First-principles data

compound	symmetry	case	functional	remark	isotropic hyperfine coupling constant of ¹⁷⁷Hf [MHz]	¹⁷⁷Hf dipolar HFC A<sub>dip</sub> (A∥ = A<sub>iso</sub> + 2A_dip) [MHz]
ferroelectric orthorhombic hafnium(IV) oxide	-	tungsten-for-hafnium substitution, charge -2, spin 1, about C1 symmetry, nucleus: Hf with 7 O at 2.06 to 2.21 Å, 3.45 Å from the atom with the most spin	DD-PBE0 on HSE06 geometries	hardly checked against measurements for such a metal; this charge is never the stable one; the electron may be partly the host's own; the isotropic part lacks core polarization	6.21	0.23
tetragonal HfSiO<sub>4</sub> (hafnium(IV) silicate)	I4<sub>1</sub>/amd	boron–vacancy complex (B<sub>Si</sub>–V<sub>O</sub>), charge 0, spin 1/2, about Cs symmetry, nucleus: Hf with 8 O at 2.12 to 2.29 Å, 6.58 Å from the atom with the most spin	HSE06	hardly checked against measurements for such a metal; the orbital term is left out, and may be large; the isotropic part lacks core polarization	17.7	0.61